crystal; system; theory; remark; result
bare TiN(100); "reaction [C4H9S]* + InMe3 → Me* + [C4H9S]InMe2 (InMe3 = trimethylindium) at a full inhibitor layer of butanethiol (bound by BuSH → C4H9S* + ½ H2; 5.6 per nm²), 1.78 nm² cell"; rev-vdW-DF2//r²SCAN+rVV10; "not checked against measurements; from a constrained structure, not a true saddle; its electronic state is in doubt; the constraint may raise the top; the reference layer relaxed to a lower form"; activation energy Ea referenced to the adsorbed state 2.22 eV
bare Mo(110); "reaction C5H13O2Si* + H2 → C5H14O2Si + H* at a full inhibitor layer of trimethoxy(propyl)silane (bound by Si(nPr)(OMe)3 → SiC5H13O2* + CH2O* + ½ H2; 2.0 per nm²), 1.54 nm² cell"; r²SCAN+rVV10; "this method missed its lab check on layers' densities and losses; a lower path may exist; an unconfirmed saddle; the saddle may be that of another motion"; "activation energy Ea referenced to the adsorbed state 0.99 eV; ETS − E(separated reactants) 0.94 eV"
bare W(110); "reaction C9H13O3Si* + H2O → SiPh(OMe)3 + OH* at a full inhibitor layer of trimethoxy(phenyl)silane (bound by SiPh(OMe)3 → SiC9H13O3* + ½ H2; 1.3 per nm²), 1.48 nm² cell"; RPBE//r²SCAN+rVV10; "r2SCAN+rVV10 missed its lab check on layers' densities and losses; a higher saddle may lie on the way; crowded by its periodic images; includes a rearrangement of the surface; some of the layer's molecules broke further as it was packed"; activation energy Ea referenced to the adsorbed state 1.01 eV
hydroxylated monoclinic HfO2(-111), with 2.3 terminal OH and 2.3 bridging OH per nm²; "reaction O-H* + Ru(EtCp)2 → O-Ru(EtCp)* + EtCpH (Ru(EtCp)2 = bis(ethylcyclopentadienyl)ruthenium) at a full inhibitor layer of (dimethylamino)trimethylsilane (bound by SiMe3(NMe2) + H* → SiC3H9* + C2H7N; 3.1 per nm²), 1.31 nm² cell"; rev-vdW-DF2//r²SCAN+rVV10; "not checked against measurements; crowded by its periodic images; from a constrained structure, not a true saddle"; activation energy Ea referenced to the adsorbed state 6.34 eV
model of the native oxide film on cobalt, wurtzite CoO(0001) with bridging OH at a surface density of 5.7 nm⁻²; "reaction C6H11O* + H2 → C6H12O + H* at a full inhibitor layer of 3-hexyne (bound by hexyne + H* → C6H11*; 2.8 per nm²), surface cell area 1.40 nm²"; rev-vdW-DF2//r²SCAN+rVV10; "r2SCAN+rVV10 missed its lab check on layers' densities and losses; this method nearly closes the oxide's gap"; "activation energy Ea referenced to the adsorbed state 0.98 eV; ETS − E(separated reactants) 0.92 eV; ΔEr for forming the adsorbed products from the non-interacting reactants 0.86 eV; overall energy change of reaction from isolated reactants to isolated products 1.50 eV; ΔE_rxn (separated reactants → separated products, surface annealed) 1.08 eV; byproduct desorption energy, E_des 0.64 eV"
amorphous WO3 with 4.1 OH per nm² (a model of tungsten's native oxide); reaction O-H* + Mo(NMe2)4 → O-Mo(NMe2)3* + HNMe2 (Mo(NMe2)4 = tetrakis(dimethylamido)molybdenum), 1.46 nm² cell; HSE06-D3(BJ)//r²SCAN+rVV10; "r2SCAN+rVV10 missed its lab check on barriers; a lower path may exist; its electronic state is in doubt; one patch of a glass that a learned potential made"; "activation energy Ea referenced to the adsorbed state -0.22 eV; ETS − E(separated reactants) -1.52 eV"
bare C54 TiSi2(001) surface; "reaction Ru(acac)3 → C15H20O6Ru* + H* (by C-H scission; Ru(acac)3 = tris(acetylacetonato)ruthenium), surface cell area 1.57 nm²"; optB88-vdW//r²SCAN+rVV10; "r2SCAN+rVV10 missed its lab check on barriers; crowded by its periodic images; other bonds change too; the adsorbed molecule has a nearly broken bond; the slab has a lower form"; activation energy Ea referenced to the adsorbed state 1.08 eV
β-Si3N4(0001) with 6.0 OH and 6.0 NH per nm², carrying the product of O-H* + Mo(PhEt)2 → O-Mo(PhEt)(PhEt·H)*; reaction Mo(PhEt)(PhEt·H)* + H2 → Mo(PhEt·H)(H2)* + PhEt (with the co-reactant's H-H bond parted), 1.50 nm² cell; ωB97M-V//r²SCAN+rVV10; "not checked against measurements; a lower path may exist; from a constrained structure, not a true saddle; the products lie above the transition state; the reference surface relaxed to a lower form; the slab has a lower form; the surface rearranged as it relaxed"; "activation energy Ea referenced to the adsorbed state 1.18 eV; ETS − E(separated reactants) 1.09 eV"
H-passivated 4H-SiC(0001) with one H atom per top-layer Si; reaction Si-H* + MoF6 → Si-MoF5* + HF, surface cell area 0.98 nm²; rev-vdW-DF2//r²SCAN+rVV10; "r2SCAN+rVV10 missed its lab check on barriers; an electron probably moves on adsorption; its electronic state is in doubt; on the hexagonally stacked one of this polytype's two terraces"; activation energy Ea referenced to the adsorbed state 2.48 eV
clean copper (111) surface; "reaction C5H9O2* → C5H9O* + O* at a full inhibitor layer of pivalic acid (bound by tBuCOOH → C5H9O2* + ½ H2; 3.4 per nm²), surface cell area 1.48 nm²"; rev-vdW-DF2//r²SCAN+rVV10; r2SCAN+rVV10 missed its lab check on layers' densities and losses; energy barrier 1.81 eV
Si(100)-(2×1) with H-Si-Si-H surface dimers (one H per dimer atom); reaction Si-H* + MoO2(acac)2 → Si-MoO2(acac)* + Hacac (MoO2(acac)2 = bis(acetylacetonato)dioxomolybdenum), surface cell area 2.36 nm²; optB88-vdW//r²SCAN+rVV10; r2SCAN+rVV10 missed its lab check on barriers; "activation energy Ea referenced to the adsorbed state 2.13 eV; ETS − E(separated reactants) 1.12 eV"
α-cristobalite SiO2(101) with 4.9 NH2 per nm²; reaction N-H* + HfCp(NMe2)3 → N-Hf(C5H5)(NMe2)2* + HNMe2 (HfCp(NMe2)3 = (cyclopentadienyl)tris(dimethylamido)hafnium), 1.63 nm² cell; HSE06-D3(BJ)//r²SCAN+rVV10; "r2SCAN+rVV10 missed its lab check on barriers; the slab has a lower form; the surface is metastable, as it has a lower form"; "activation energy Ea referenced to the adsorbed state 0.58 eV; ETS − E(separated reactants) -0.37 eV"
Si0.5Ge0.5(100)-(2×1):Cl (1 Cl per dimer atom); reaction Cl* + Si3H8 → H* + SiH(SiH3)2Cl, surface cell area 1.22 nm²; optB88-vdW//r²SCAN+rVV10; "r2SCAN+rVV10 missed its lab check on barriers; one random arrangement of the alloy"; "activation energy Ea referenced to the adsorbed state 1.34 eV; ETS − E(separated reactants) 0.88 eV"
Ru(0001), with a full layer of H in fcc hollows; "reaction Hf(NMe2)4 → HfC8H24N4(H)* (in which its N bonds to the surface's H, with what it took from the surface in brackets; Hf(NMe2)4 = tetrakis(dimethylamido)hafnium), 1.01 nm² cell"; r²SCAN+rVV10; this method missed its lab check on barriers; "activation energy Ea referenced to the adsorbed state 0.66 eV; ETS − E(separated reactants) -0.50 eV"
a-Al2O3 slab with 7.2 surface OH per nm²; "reaction WOCl4 → WOCl3* + Cl* at a full inhibitor layer of aniline (bound by aniline + OH* → C6H6N* + H2O; 4.5 per nm²), surface cell area 1.11 nm²"; HSE06-D3(BJ)//r²SCAN+rVV10; "not checked against measurements; from a constrained structure, not a true saddle; its electronic state is in doubt; one patch of a glass that a learned potential made; the slab has a lower form"; activation energy Ea referenced to the adsorbed state 4.09 eV
amorphous TiO2 with 4.1 OH per nm²; reaction O-H* + Mo(C6H6)2 → O-Mo(C6H6)(C6H6·H)*, 1.46 nm² cell; rev-vdW-DF2//r²SCAN+rVV10; "r2SCAN+rVV10 missed its lab check on barriers; a lower path may exist; an electron probably moves on adsorption; one patch of a glass that a learned potential made; the adsorbed molecule is an ion; the path was followed in a higher electronic state"; activation energy Ea referenced to the adsorbed state 1.58 eV